Calculated properties

SevenNet-0 (machine-learned potential) gives W$_2$NiAl$_3$ (R$\bar{3}$m, No. 166) a C$_{44}$ of 70.90 GPa, a Hill-averaged Poisson ratio of 0.328, a longitudinal sound velocity v$_l$ (polycrystalline) of 5.383 km/s, a polycrystalline transverse sound velocity of 2.726 km/s and a θ$_D$^el of 378.7 K.
BEEF-vdW predicts that Co$_7$Au (Fm$\bar{3}$m, No. 225) (cell parameters taken from Co$_7$Cu) has a C$_{44}$ of 167.1 GPa, a maximum site-projected spin moment of 1.654 Bohr magnetons and a Hill-averaged Poisson ratio of 0.319.
PET-OMat-S (machine-learned potential) predicts that LaNiPd$_3$In (R3m, No. 160) has a C$_{44}$ of 21.49 GPa, a Hill-averaged Poisson ratio of 0.372, a longitudinal sound velocity v$_l$ (polycrystalline) of 3.982 km/s, a polycrystalline transverse sound velocity of 1.796 km/s and a θ$_D$^el of 228.6 K.
PET-OMat-S (machine-learned potential) predicts that CuNi2IO6 (R3) has a C$_{44}$ of 25.92 GPa, a Hill-averaged Poisson ratio of 0.384, a longitudinal sound velocity v$_l$ (polycrystalline) of 5.572 km/s, a polycrystalline transverse sound velocity of 2.415 km/s and a θ$_D$^el of 364.3 K.
PET-MAD-S 1.6+D3(BJ) (machine-learned potential) gives CsInZnF$_6$ (P312, No. 149) a C$_{44}$ of 13.33 GPa, a Hill-averaged Poisson ratio of 0.346, a longitudinal sound velocity v$_l$ (polycrystalline) of 3.555 km/s, a polycrystalline transverse sound velocity of 1.726 km/s and a θ$_D$^el of 217.0 K.
PET-MAD-S 1.6 (machine-learned potential) predicts that Ta$_2$W$_5$ (R$\bar{3}$m, No. 166) has a C$_{44}$ of 97.67 GPa, a Hill-averaged Poisson ratio of 0.290, a longitudinal sound velocity v$_l$ (polycrystalline) of 4.276 km/s, a polycrystalline transverse sound velocity of 2.325 km/s and a θ$_D$^el of 303.7 K.
SevenNet-0 (machine-learned potential) gives Al$_7$NP$_3$As$_3$ (R3m, No. 160) a C$_{44}$ of 29.46 GPa, a Hill-averaged Poisson ratio of 0.391, a calculated Vickers hardness (empirical relation) of 2.916 GPa, a longitudinal sound velocity v$_l$ (polycrystalline) of 5.954 km/s, a polycrystalline transverse sound velocity of 2.517 km/s and a θ$_D$^el of 310.8 K.
SevenNet-0 (machine-learned potential) predicts that Ni$_5$AgSe (P4/mmm, No. 123) has a C$_{44}$ of 49.96 GPa, a Hill-averaged Poisson ratio of 0.366, a longitudinal sound velocity v$_l$ (polycrystalline) of 4.727 km/s, a polycrystalline transverse sound velocity of 2.174 km/s and a θ$_D$^el of 312.9 K.
DFT-PBEsol gives InGa$_2$ (I4/mmm, No. 139) (cell parameters taken from InSn$_2$) a C$_{44}$ of -3.92 GPa.
PET-OMat-S (machine-learned potential) predicts that Ta$_2$GaSi (P6$_3$/mmc, No. 194) has a C$_{44}$ of 136.4 GPa, a Hill-averaged Poisson ratio of 0.251, a longitudinal sound velocity v$_l$ (polycrystalline) of 5.005 km/s, a polycrystalline transverse sound velocity of 2.887 km/s and a θ$_D$^el of 366.1 K.
DFT-PBEsol gives CdGa$_2$SnAs$_4$ (I$\bar{4}$2m, No. 121) a C$_{44}$ of 40.71 GPa, a Hill-averaged Poisson ratio of 0.286, a longitudinal sound velocity v$_l$ (polycrystalline) of 4.346 km/s, a polycrystalline transverse sound velocity of 2.380 km/s and a θ$_D$^el of 268.9 K.
vdW-DF-cx gives ZnPd2In (Fm-3m) a C$_{44}$ of 58.68 GPa and a Hill-averaged Poisson ratio of 0.427.
MACE-MPA-0 (machine-learned potential) gives Mo3Pt2Cu3 (R32) a C$_{44}$ of 68.24 GPa, a Hill-averaged Poisson ratio of 0.368, a longitudinal sound velocity v$_l$ (polycrystalline) of 5.181 km/s, a polycrystalline transverse sound velocity of 2.364 km/s and a θ$_D$^el of 324.7 K.
PET-MAD-S 1.6 (machine-learned potential) predicts that Ca$_2$MgAg$_4$Al$_3$ (P$\bar{4}$m2, No. 115) has a C$_{44}$ of 23.25 GPa, a Hill-averaged Poisson ratio of 0.373, a longitudinal sound velocity v$_l$ (polycrystalline) of 4.138 km/s, a polycrystalline transverse sound velocity of 1.861 km/s and a θ$_D$^el of 225.1 K.
MACE-MPA-0 (machine-learned potential) gives Ba2HfTaO6 (P4/mmm) a C$_{44}$ of 68.98 GPa, a Hill-averaged Poisson ratio of 0.282, a longitudinal sound velocity v$_l$ (polycrystalline) of 5.550 km/s, a polycrystalline transverse sound velocity of 3.060 km/s and a θ$_D$^el of 416.1 K.
PET-OMat-S (machine-learned potential) gives Be3Hg5S7Se (P3m1) a C$_{44}$ of 18.68 GPa, a Hill-averaged Poisson ratio of 0.361, a longitudinal sound velocity v$_l$ (polycrystalline) of 3.541 km/s, a polycrystalline transverse sound velocity of 1.651 km/s and a θ$_D$^el of 196.7 K.